DFT results

At the a collision-limit estimate on ωB97M(2)//PBE0-D3(BJ) level, the gas-phase reaction TaCl2(NMe2)3 → TaCl2(NMe2)2 + NMe2 (remark: not checked against measurements) shows an upper bound on log10(k∞/s⁻¹) at 200 °C of -13.1, an upper bound on log10(k∞/s⁻¹) at 300 °C of -7.5 and an upper bound on log10(k∞/s⁻¹) at 400 °C of -3.5.
According to a collision-limit estimate on CCSD(T)//PBE0-D3(BJ), the gas-phase reaction Ru(vtms)(CO)4 → Ru(CO)4 + SiMe3(vinyl) (vtms: vinyltrimethylsilane) (remark: not checked against measurements) has an upper bound on log10(k∞/s⁻¹) at 200 °C of 5.4, an upper bound on log10(k∞/s⁻¹) at 300 °C of 8.0 and an upper bound on log10(k∞/s⁻¹) at 400 °C of 9.8.
According to a collision-limit estimate on ωB97M(2)//PBE0-D3(BJ), the gas-phase reaction PH2Br → PH2 + Br (remark: not checked against measurements) has an upper bound on log10(k∞/s⁻¹) at 200 °C of -13.6, an upper bound on log10(k∞/s⁻¹) at 300 °C of -8.4 and an upper bound on log10(k∞/s⁻¹) at 400 °C of -4.8.
According to a collision-limit estimate on PBE0-D3(BJ), the gas-phase reaction Si(NMe2)3(hmds) → Si(NMe2)3 + hmds (hmds: bis(trimethylsilyl)amido) (remark: not checked against measurements) has an upper bound on log10(k∞/s⁻¹) at 200 °C of -26.7, an upper bound on log10(k∞/s⁻¹) at 300 °C of -18.0 and an upper bound on log10(k∞/s⁻¹) at 400 °C of -12.0.
According to a collision-limit estimate on ωB97M(2)//PBE0-D3(BJ), the gas-phase reaction ZnF(OH) → Zn(OH) + F (remark: not checked against measurements) has an upper bound on log10(k∞/s⁻¹) at 200 °C of -39.3, an upper bound on log10(k∞/s⁻¹) at 300 °C of -29.5 and an upper bound on log10(k∞/s⁻¹) at 400 °C of -22.6.
At the a collision-limit estimate on ωB97M-V//PBE0-D3(BJ) level, the gas-phase reaction GeH3(CF3) → GeH2(CF3) + H (remark: not checked against measurements) shows an upper bound on log10(k∞/s⁻¹) at 200 °C of -21.8, an upper bound on log10(k∞/s⁻¹) at 300 °C of -15.0 and an upper bound on log10(k∞/s⁻¹) at 400 °C of -10.2.
At the a collision-limit estimate on CCSD(T)//PBE0-D3(BJ) level, the gas-phase reaction Cr(CO)5(PF3) → Cr(CO)5 + PF3 (remark: not checked against measurements) shows an upper bound on log10(k∞/s⁻¹) at 200 °C of -1.2, an upper bound on log10(k∞/s⁻¹) at 300 °C of 2.2 and an upper bound on log10(k∞/s⁻¹) at 400 °C of 4.6.
At the a collision-limit estimate on CCSD(T)//PBE0-D3(BJ) level, the gas-phase reaction Fe(EtCp)2 → Fe(EtCp) + EtCp (remark: not checked against measurements; a ground state's spin is unsure) shows an upper bound on log10(k∞/s⁻¹) at 200 °C of -31.7, an upper bound on log10(k∞/s⁻¹) at 300 °C of -22.3 and an upper bound on log10(k∞/s⁻¹) at 400 °C of -15.6.
According to a collision-limit estimate on PBE0-D3(BJ), the gas-phase reaction Hf(NMe2)3(acac) → Hf(NMe2)3 + acac (acac: acetylacetonato) (remark: not checked against measurements) has an upper bound on log10(k∞/s⁻¹) at 200 °C of -35.1, an upper bound on log10(k∞/s⁻¹) at 300 °C of -25.3 and an upper bound on log10(k∞/s⁻¹) at 400 °C of -18.4.
At the a collision-limit estimate on ωB97M(2)//PBE0-D3(BJ) level, the gas-phase reaction Hf(OMe)3(OiPr) → Hf(OMe)3 + OiPr (remark: not checked against measurements) shows an upper bound on log10(k∞/s⁻¹) at 200 °C of -33.8, an upper bound on log10(k∞/s⁻¹) at 300 °C of -24.2 and an upper bound on log10(k∞/s⁻¹) at 400 °C of -17.4.
At the a collision-limit estimate on ωB97M-V//PBE0-D3(BJ) level, the gas-phase reaction Hf(vinyl)(NMe2)3 → Hf(NMe2)3 + vinyl (remark: not checked against measurements) shows an upper bound on log10(k∞/s⁻¹) at 200 °C of -23.0, an upper bound on log10(k∞/s⁻¹) at 300 °C of -15.7 and an upper bound on log10(k∞/s⁻¹) at 400 °C of -10.6.
According to a collision-limit estimate on ωB97M(2)//PBE0-D3(BJ), the gas-phase reaction Pb(OH)4 → Pb(OH)3 + OH (remark: not checked against measurements) has an upper bound on log10(k∞/s⁻¹) at 200 °C of -10.3, an upper bound on log10(k∞/s⁻¹) at 300 °C of -5.4 and an upper bound on log10(k∞/s⁻¹) at 400 °C of -1.9.
At the a collision-limit estimate on PBE0-D3(BJ) level, the gas-phase reaction La(NiPr2)3 → La(NiPr2)2 + NiPr2 (remark: not checked against measurements) shows an upper bound on log10(k∞/s⁻¹) at 200 °C of -17.1, an upper bound on log10(k∞/s⁻¹) at 300 °C of -10.5 and an upper bound on log10(k∞/s⁻¹) at 400 °C of -5.9.
According to a collision-limit estimate on r2SCAN-D4//PBE0-D3(BJ), the gas-phase reaction VPh4 → VPh3 + Ph (remark: not checked against measurements) has an upper bound on log10(k∞/s⁻¹) at 200 °C of -9.4, an upper bound on log10(k∞/s⁻¹) at 300 °C of -4.3 and an upper bound on log10(k∞/s⁻¹) at 400 °C of -0.7.
At the a collision-limit estimate on ωB97M(2)//PBE0-D3(BJ) level, the gas-phase reaction ZrCl3(acac) → ZrCl3 + acac (acac: acetylacetonato) (remark: not checked against measurements) shows an upper bound on log10(k∞/s⁻¹) at 200 °C of -35.1, an upper bound on log10(k∞/s⁻¹) at 300 °C of -25.5 and an upper bound on log10(k∞/s⁻¹) at 400 °C of -18.7.
According to a collision-limit estimate on PBE0-D3(BJ), the gas-phase reaction Y(OtBu)3 → Y(OtBu)2 + OtBu (remark: not checked against measurements) has an upper bound on log10(k∞/s⁻¹) at 200 °C of -30.1, an upper bound on log10(k∞/s⁻¹) at 300 °C of -21.5 and an upper bound on log10(k∞/s⁻¹) at 400 °C of -15.5.
At the a collision-limit estimate on CCSD(T)//PBE0-D3(BJ) level, the gas-phase reaction Si(GeH3)(OMe)3 → Si(OMe)3 + GeH3 (remark: not checked against measurements) shows an upper bound on log10(k∞/s⁻¹) at 200 °C of -17.8, an upper bound on log10(k∞/s⁻¹) at 300 °C of -11.5 and an upper bound on log10(k∞/s⁻¹) at 400 °C of -7.1.
At the a collision-limit estimate on ωB97M-V//PBE0-D3(BJ) level, the gas-phase reaction [AlF3]2 → 2 AlF3 (remark: not checked against measurements) shows an upper bound on log10(k∞/s⁻¹) at 200 °C of -4.0, an upper bound on log10(k∞/s⁻¹) at 300 °C of -0.2 and an upper bound on log10(k∞/s⁻¹) at 400 °C of 2.5.
According to a collision-limit estimate on PBE0-D3(BJ), the gas-phase reaction AlMe2(OMe) → AlMe(OMe) + Me (remark: not checked against measurements) has an upper bound on log10(k∞/s⁻¹) at 200 °C of -18.7, an upper bound on log10(k∞/s⁻¹) at 300 °C of -12.3 and an upper bound on log10(k∞/s⁻¹) at 400 °C of -7.9.
At the a collision-limit estimate on ωB97M(2)//PBE0-D3(BJ) level, the gas-phase reaction GeH3(NEtMe) → GeH2(NEtMe) + H (remark: not checked against measurements) shows an upper bound on log10(k∞/s⁻¹) at 200 °C of -20.2, an upper bound on log10(k∞/s⁻¹) at 300 °C of -13.7 and an upper bound on log10(k∞/s⁻¹) at 400 °C of -9.2.
According to a collision-limit estimate on PBE0-D3(BJ), the gas-phase reaction AlF3(NH3) → AlF3 + NH3 (remark: not checked against measurements) has an upper bound on log10(k∞/s⁻¹) at 200 °C of -1.3, an upper bound on log10(k∞/s⁻¹) at 300 °C of 1.9 and an upper bound on log10(k∞/s⁻¹) at 400 °C of 4.1.
According to a collision-limit estimate on ωB97M-V//PBE0-D3(BJ), the gas-phase reaction SnH3Me → SnH3 + Me (remark: not checked against measurements) has an upper bound on log10(k∞/s⁻¹) at 200 °C of -13.9, an upper bound on log10(k∞/s⁻¹) at 300 °C of -8.3 and an upper bound on log10(k∞/s⁻¹) at 400 °C of -4.5.
At the a collision-limit estimate on PBE0-D3(BJ) level, the gas-phase reaction [Al(OiPr)3]2 → 2 Al(OiPr)3 (remark: not checked against measurements) shows an upper bound on log10(k∞/s⁻¹) at 200 °C of -11.1, an upper bound on log10(k∞/s⁻¹) at 300 °C of -5.7 and an upper bound on log10(k∞/s⁻¹) at 400 °C of -1.8.
At the a collision-limit estimate on PBE0-D3(BJ) level, the gas-phase reaction Al(OtBu)3 → Al(OtBu)2 + OtBu (remark: not checked against measurements) shows an upper bound on log10(k∞/s⁻¹) at 200 °C of -30.0, an upper bound on log10(k∞/s⁻¹) at 300 °C of -21.0 and an upper bound on log10(k∞/s⁻¹) at 400 °C of -14.7.
At the a collision-limit estimate on ωB97M(2)//PBE0-D3(BJ) level, the gas-phase reaction ReCl5 → ReCl4 + Cl (remark: not checked against measurements; a ground state's spin is unsure) shows an upper bound on log10(k∞/s⁻¹) at 200 °C of -11.8, an upper bound on log10(k∞/s⁻¹) at 300 °C of -6.8 and an upper bound on log10(k∞/s⁻¹) at 400 °C of -3.2.
According to a collision-limit estimate on ωB97M(2)//PBE0-D3(BJ), the gas-phase reaction Ba(triaz)2 → Ba(triaz) + triaz (triaz: 1,3-diisopropyltriazenido) (remark: not checked against measurements) has an upper bound on log10(k∞/s⁻¹) at 200 °C of -21.3, an upper bound on log10(k∞/s⁻¹) at 300 °C of -13.7 and an upper bound on log10(k∞/s⁻¹) at 400 °C of -8.4.
According to a collision-limit estimate on CCSD(T)//PBE0-D3(BJ), the gas-phase reaction ZnH(OH) → Zn(OH) + H (remark: not checked against measurements) has an upper bound on log10(k∞/s⁻¹) at 200 °C of -21.8, an upper bound on log10(k∞/s⁻¹) at 300 °C of -15.1 and an upper bound on log10(k∞/s⁻¹) at 400 °C of -10.4.
According to a collision-limit estimate on ωB97M(2)//PBE0-D3(BJ), the gas-phase reaction Hf(NMe2)3(OMe) → Hf(NMe2)2(OMe) + NMe2 (remark: not checked against measurements) has an upper bound on log10(k∞/s⁻¹) at 200 °C of -23.2, an upper bound on log10(k∞/s⁻¹) at 300 °C of -15.6 and an upper bound on log10(k∞/s⁻¹) at 400 °C of -10.3.
At the a collision-limit estimate on ωB97M(2)//PBE0-D3(BJ) level, the gas-phase reaction Y(EtCp)3 → Y(EtCp)2 + EtCp (remark: not checked against measurements) shows an upper bound on log10(k∞/s⁻¹) at 200 °C of -23.0, an upper bound on log10(k∞/s⁻¹) at 300 °C of -15.3 and an upper bound on log10(k∞/s⁻¹) at 400 °C of -9.9.
At the a collision-limit estimate on PBE0-D3(BJ) level, the gas-phase reaction Ta(iPr)F4 → TaF4 + iPr (remark: not checked against measurements) shows an upper bound on log10(k∞/s⁻¹) at 200 °C of -8.3, an upper bound on log10(k∞/s⁻¹) at 300 °C of -3.5 and an upper bound on log10(k∞/s⁻¹) at 400 °C of -0.1.
According to a collision-limit estimate on PBE0-D3(BJ), the gas-phase reaction ZnCl(dmp) → ZnCl + dmp (dmp: 3-dimethylaminopropyl) (remark: not checked against measurements) has an upper bound on log10(k∞/s⁻¹) at 200 °C of -17.1, an upper bound on log10(k∞/s⁻¹) at 300 °C of -10.7 and an upper bound on log10(k∞/s⁻¹) at 400 °C of -6.2.
At the a collision-limit estimate on r2SCAN-D4//PBE0-D3(BJ) level, the gas-phase reaction Ti(NH2)2(NMe2)2 → Ti(NH2)(NMe2)2 + NH2 (remark: not checked against measurements) shows an upper bound on log10(k∞/s⁻¹) at 200 °C of -22.0, an upper bound on log10(k∞/s⁻¹) at 300 °C of -15.0 and an upper bound on log10(k∞/s⁻¹) at 400 °C of -10.1.